DFT results

* CuAu-ordered AsGa2Sb, Ga monovacancy (V_{Ga}): r2SCAN+rVV10 with HSE06 band edges (remark: further charges may be stable) transition level above valence band (+1/-1) 0.04 eV, transition level below conduction band (+1/-1) 0.63 eV, transition level above valence band (-1/-2) 0.47 eV, transition level below conduction band (-1/-2) 0.19 eV
* NiAs-type MgTe (P63/mmc), Te vacancy: r2SCAN+rVV10 with HSE06 band edges (remark: further charges may be stable) transition level above valence band (+2/+1) 1.38 eV, transition level below conduction band (+2/+1) 0.13 eV
* calcium ferrite-type MgAl2O4 (Pnma), (001) surface, ending in O over O and Mg, from the bulk band edges: DFT-HSE06 electron affinity 1.28 eV
* AgAsO4Sr (Cmcm), Ag monovacancy (V_{Ag}), in equilibrium with the host's decomposition products: r2SCAN with HSE06 band edges (remark: further charges may be stable) formation energy with Fermi level at valence band top (charge 0) 0.70 eV, formation energy with Fermi level at valence band top (charge -1) 1.86 eV